When an O atom (neighbours Ga at 1.84 Å (which has 4 O), In at 2.05 Å (4 O), In at 2.20 Å (6 O)) in amorphous InGaZnO4 cooled from the melt at 270 K/ps (no defects, quench #2, broadening = 1 eV, energy calibrated to expt. ZnO peak) is calculated with r2SCAN with a full core hole (remark: not checked against measurements; a learned potential made the glass), the maximum cross-section σ_max of the 1st of 3 O K-edge absorption peaks is 1.03 Mb, the maximum cross-section σ_max of O K-edge absorption peak 2 of 3 is 0.76 Mb and the O K-edge XAS peak height (absolute cross section, 3rd of 3 peaks) is 0.39 Mb.